First-principles data

DFT (PBEsol) predicts that SrPbWO6 (space group #149) has a calculated smallest direct gap of 1.599 eV. hybrid DFT (HSE06) predicts that Be4Te3O (space group #215) has a calculated smallest direct gap of 0.557 eV and a hole mass (harmonic mean over directions) of 0.339 m_e. hybrid DFT (HSE06) predicts that CaPdF6 (space group #225) (+1% equibiaxial strain in (111)) has a calculated smallest direct gap of 4.327 eV. HSEsol predicts that LiSr2AgO4 (space group #123) (uniaxially strained by +3% along [001]) has a calculated smallest direct gap of 2.530 eV, an energy relative to the unstrained cell of 6.165 meV/atom and a uniaxial stress, positive in tension of 4.867 GPa. hybrid DFT (HSE06) predicts that Ga7P3As2Sb2 (space group #160) (+2.4% shear, axes [11-20] and [0001]) has a calculated smallest direct gap of 0.311 eV, an energy relative to the unstrained cell of 1.716 meV/atom and a shear stress of 0.978 GPa. vdW-DF-cx gives TaNbO2Br4I2 (space group Cm) (+0.8% uniaxial strain along [001]) a calculated smallest direct gap of 0.944 eV. hybrid DFT (HSE06) gives BaPtWO6 (space group #149) a calculated smallest direct gap of 3.380 eV. PBE0 predicts that Mg4Si3GeN8 (space group P1) (+2.4% uniaxial strain along [010]) has a calculated smallest direct gap of 6.087 eV. rVV10 gives MoBr6 (space group #162) a calculated smallest direct gap of 0.148 eV. DFT (PBEsol) predicts that rhombohedral perovskite KNbO3 (uniaxially strained by +3% along [11-20]) has a calculated smallest direct gap of 2.992 eV. r²SCAN+D4 predicts that Cs2Ac2SeS3 (space group #6) (uniaxially strained by +1.6% along [100]) has a calculated smallest direct gap of 2.919 eV. DFT-LDA predicts that rock-salt GaN (space group #225) (uniaxially strained by +1% along [001]) has a calculated smallest direct gap of 3.120 eV. In experiments on unstrained GaN (wurtzite, P63mc), the band gap is 3.44 eV (300 K). DFT (PBEsol) predicts that PbZn4S3Se2 (space group #12) (remark: doubtful: the gap is so narrow that the bands may be crossed or inverted) has a calculated smallest direct gap of 0.546 eV. hybrid DFT (HSE06) predicts that Na2CuAg3Cl6 (space group #5) (-3.6% equibiaxial strain in (100)) has a calculated smallest direct gap of 2.704 eV. rVV10 predicts that AsNS2F6 (space group #12) (at 1 GPa) has a calculated smallest direct gap of 2.254 eV. HSE06+D3(BJ) gives AuNCO (space group #63) (keeping the AgNCO lattice) a calculated smallest direct gap of 2.113 eV.